Simulation summary

Q: What does HSE06 on r²SCAN geometries give for an O atom (bonded to 2 In and 1 Ga; 3.13 Å from the defect) at an O vacancy (charge 0; the missing O was bonded to 2 In and 1 Ga; nearest metals In at 1.5 Å, In at 1.8 Å, Ga at 2.2 Å, In at 3.6 Å and Ga at 3.7 Å) in amorphous 3:2:1 indium-gallium-zinc oxide (remark: such values missed their lab check; a learned potential made the glass; the structure isn't a minimum in HSE06)?
A: The ¹⁷O quadrupole coupling constant (C_Q) is 5.65 MHz.

Q: What does HSE06 on r²SCAN geometries give for an O atom (bonded to 2 Ga and 2 Zn; 2.64 Å from the defect) at interstitial H (charge -1; as H on metal; nearest metals Zn at 1.7 Å, Zn at 1.9 Å, In at 2.3 Å, Ga at 2.4 Å and Zn at 3.1 Å) in amorphous 5:1:3 indium-gallium-zinc oxide (remark: such values missed their lab check; a learned potential made the glass; usually not the lowest form at this charge)?
A: The ¹⁷O quadrupole coupling constant (C_Q) is 3.10 MHz.

Q: What does HSE06 on r²SCAN geometries give for an O atom (bonded to 1 In, 1 Ga and 2 Zn; 2.51 Å from the defect) at an O vacancy holding one H (charge -1; as H on metal; the missing O was bonded to 1 In, 1 Ga and 2 Zn; nearest metals Zn at 1.6 Å, Zn at 1.8 Å, Ga at 2.2 Å, In at 2.3 Å and Zn at 2.6 Å) in amorphous In-Ga-Zn oxide (In:Ga:Zn = 1:3:6) (remark: such values missed their lab check; a learned potential made the glass; it may ionize in a larger cell; metals trap two of the electrons, and in HSE06 such forms are almost never as stable as charge +1)?
A: The ¹⁷O quadrupole coupling constant (C_Q) is 2.96 MHz.

Q: What does LAK on r²SCAN geometries give for an O atom (of a hydroxyl; neighbours Ga at 1.96 Å (which has 5 O), In at 2.18 Å (6 O), Zn at 2.33 Å (5 O); H at 0.974 Å; 0.97 Å from the defect) at interstitial H (charge -1; as a hydroxyl; nearest metals Zn at 2.4 Å, Zn at 2.4 Å, Zn at 2.4 Å, Ga at 2.6 Å and In at 2.7 Å) in amorphous 5:1:6 indium-gallium-zinc oxide (remark: such values missed their lab check; a learned potential made the glass; it may ionize in a larger cell; metals trap two of the electrons, and in HSE06 such forms are almost never as stable as charge +1; includes a lasting rearrangement of the glass)?
A: The ¹⁷O quadrupole coupling constant (C_Q) is -6.61 MHz and the EFG asymmetry parameter η is 0.56.

Task: estimate the HSE06 on r²SCAN geometries result for an O atom (bonded to 1 In and 2 Ga; 2.55 Å from the defect) at an O vacancy holding one H (charge +1; as H on metal; the missing O was bonded to 2 In and 2 Ga; nearest metals Ga at 1.9 Å, In at 2.3 Å, Ga at 2.4 Å, In at 2.5 Å and Ga at 3.4 Å) in amorphous In-Ga oxide (In:Ga = 3:1) (remark: such values missed their lab check; a learned potential made the glass; the structure isn't a minimum in HSE06; includes a lasting rearrangement of the glass; the sign means little, as η is near 1).
Answer: ¹⁷O quadrupole coupling constant (C_Q) 5.24 MHz

Task: estimate the HSE06 on r²SCAN geometries result for an O atom (bonded to 3 Ga at 1.85 to 1.99 Å) in amorphous In-Ga-O with In:Ga = 1:2 (defect-free, quenched sample 3) (remark: such values missed their lab check; a learned potential made the glass).
Answer: ¹⁷O quadrupole coupling constant (C_Q) 4.72 MHz

Q: What does LAK on r²SCAN geometries give for an O atom (bonded to 2 Ga and 1 Zn; 3.75 Å from the defect) at interstitial H (charge -1; as a hydroxyl; nearest metals Ga at 2.4 Å, Zn at 2.4 Å, Ga at 2.5 Å, Ga at 2.5 Å and In at 2.8 Å) in amorphous 1:4:1 indium-gallium-zinc oxide (remark: such values missed their lab check; a learned potential made the glass; metals trap two of the electrons, and in HSE06 such forms are almost never as stable as charge +1)?
A: The ¹⁷O quadrupole coupling constant (C_Q) is 4.73 MHz.

Task: estimate the HSE06 on r²SCAN geometries result for an O atom (bonded to 2 Ga and 1 Zn at 1.81 to 2.08 Å) in amorphous Ga-Zn-O with Ga:Zn = 1:2 (defect-free, quenched sample 7) (remark: such values missed their lab check; a learned potential made the glass; the sign means little, as η is near 1).
Answer: ¹⁷O quadrupole coupling constant (C_Q) -5.05 MHz

Task: estimate the DFT (r2SCAN) result for an O atom (bonded to 2 In and 2 Zn; 2.57 Å from the defect) at interstitial H (charge -1; as H on metal; nearest metals Zn at 1.9 Å, In at 1.9 Å, Zn at 2.2 Å, Zn at 2.5 Å and Zn at 3.2 Å) in amorphous In-Ga-Zn oxide (In:Ga:Zn = 1:1:4) (remark: such values missed their lab check; a learned potential made the glass; usually not the lowest form at this charge; includes a lasting rearrangement of the glass; the sign means little, as η is near 1).
Answer: ¹⁷O quadrupole coupling constant (C_Q) 1.80 MHz and EFG asymmetry parameter η 0.90

Task: estimate the HSE06 on r²SCAN geometries result for an O atom (bonded to 2 Ga and 1 Zn; 3.70 Å from the defect) at an O vacancy (charge 0; the missing O was bonded to 3 Ga; nearest metals Ga at 1.4 Å, Ga at 2.2 Å, Ga at 2.8 Å, Zn at 3.3 Å and Ga at 3.3 Å) in amorphous Ga-Zn-O with Ga:Zn = 2:1 (remark: such values missed their lab check; a learned potential made the glass).
Answer: ¹⁷O quadrupole coupling constant (C_Q) 5.93 MHz

Task: estimate the DFT (r2SCAN) result for an O atom (bonded to 4 In and 1 Zn; 3.47 Å from the defect) at an O vacancy with one H 3.7 Å away (charge -1; as H on metal; the missing O was bonded to 3 In; the metals nearest to the vacant site are In at 1.9 Å, In at 2.0 Å, In at 2.4 Å, In at 2.7 Å and Zn at 4.0 Å) in amorphous In-Zn-O with In:Zn = 5:1 (remark: such values missed their lab check; a learned potential made the glass; the structure isn't a minimum in HSE06; it may ionize in a larger cell; metals trap two of the electrons, and in HSE06 such forms are almost never as stable as charge +1; the sign means little, as η is near 1).
Answer: ¹⁷O quadrupole coupling constant (C_Q) 1.42 MHz and EFG asymmetry parameter η 0.92

Q: What does LAK on r²SCAN geometries give for an O atom (bonded to 1 In and 3 Zn; 2.88 Å from the defect) at interstitial H (charge -1; as a hydroxyl; nearest metals Zn at 2.5 Å, Zn at 2.6 Å, Zn at 2.6 Å, Ga at 2.7 Å and In at 2.7 Å) in amorphous 2:1:3 indium-gallium-zinc oxide (remark: such values missed their lab check; a learned potential made the glass; it may ionize in a larger cell; metals trap two of the electrons, and in HSE06 such forms are almost never as stable as charge +1)?
A: The ¹⁷O quadrupole coupling constant (C_Q) is -1.91 MHz.